Simulation summary

1. trigonal As$_{2}$GaIn [P3m1]: r2SCAN (remark: doubtful: the cell and its end members may not have kept one structure) ΔH$_{mix}$ relative to InAs (P63mc) and GaAs (P63mc) 34.87 meV atom⁻¹
2. trigonal As$_{4}$Ga$_{3}$In [P3m1]: PBEsol (remark: doubtful: the cell and its end members may not have kept one structure) ΔH$_{mix}$ relative to InAs (P63mc) and GaAs (P63mc) 22.73 meV atom⁻¹